First-principles data

DFT-PBEsol run on Na2Hg3PbBi4 [P4/mmm] finished: density = 10.18 g/cm³, states at Fermi level = 0.37 per eV per atom
DFT (r2SCAN) run on Cu2Pd2H [P4/mmm, tetragonal] finished: formation energy = -0.09 eV/atom
PET-OMat, harmonic (on a structure that the potential relaxed and DFT didn't) run on LaBAs2 [I-42d, tetragonal] finished: lowest optical phonon at Γ (negative if imaginary) by a learned potential = 88 cm⁻¹, highest phonon at Γ without the LO shift by a learned potential = 508 cm⁻¹, lowest phonon among the waves that double the cell (negative if imaginary) by a learned potential = 55 cm⁻¹, most imaginary phonon (negative, or 0 if there is none) by a learned potential = 0 cm⁻¹, top of the phonon spectrum by a learned potential = 510 cm⁻¹, mean phonon frequency by a learned potential = 215 cm⁻¹
hybrid DFT (HSE06) run on CsI [Fm-3m, cubic] finished: calculated band gap = 4.89 eV [measured: CsI (Pm-3m): band gap 6.4 eV]
DFT (r2SCAN) run on Zr5Si3S [P63/mcm, hexagonal] finished: density = 5.78 g/cm³, cohesive energy = 6.16 eV/atom, states at Fermi level = 0.339 per eV per atom
DFT (r2SCAN) run on BaGeSiH [P4/nmm] finished: magnetic moment = 0.00 μB/atom
DFT (r2SCAN) run on InIrSc2 [P4/mmm, tetragonal] finished: calculated band gap = 0.00 eV
DFT (r2SCAN) run on NbNa3O4 [I-43m, cubic] finished: calculated least direct gap = 5.50 eV
DFT-PBE run on CaBeB [P-6m2] finished: formation energy = 0.23 eV/atom
DFT (r2SCAN) run on Sc4GeAs3 [Pm-3m, cubic] finished: phonon-limited resistivity at 300 K along the best direction in r2SCAN = 19.61 μΩ cm, ratio of the highest to the lowest resistivity by direction in r2SCAN = 1, phonon-limited resistivity at 77 K by Ziman's formula in r2SCAN = 2.17 μΩ cm, rise of the phonon-limited resistivity with temperature at 300 K in r2SCAN = 0.383 % per K, Drude lifetime of the electrons at 300 K in r2SCAN = 19.9 fs, plasma energy in r2SCAN = 3.54 eV
r2SCAN+rVV10 run on CsYZnTe3 [Cmcm] finished: magnetic moment = 0.00 μB/atom
DFT (r2SCAN) run on Rh2BaP2 [I4/mmm, tetragonal] finished: resistivity at 300 K = 36.4 μΩ cm
DFT (r2SCAN) run on InPd5Si [P4/mmm, tetragonal] finished: calculated band gap = 0.00 eV
r2SCAN+rVV10 run on SrSnSe2 [Pm] finished: formation energy = -1.42 eV/atom
DFT (r2SCAN) run on Li3Au [Fm-3m] finished: magnetic moment = 0.00 μB/atom
DFT (r2SCAN) run on cubic Laves phase Pd2Ca finished: phonon-limited resistivity at 300 K along the best direction in r2SCAN = 21.30 μΩ cm, ratio of the highest to the lowest resistivity by direction in r2SCAN = 1, phonon-limited resistivity at 77 K by Ziman's formula in r2SCAN = 4.36 μΩ cm, rise of the phonon-limited resistivity with temperature at 300 K in r2SCAN = 0.35 % per K, Drude lifetime of the electrons at 300 K in r2SCAN = 15.7 fs, plasma energy in r2SCAN = 3.83 eV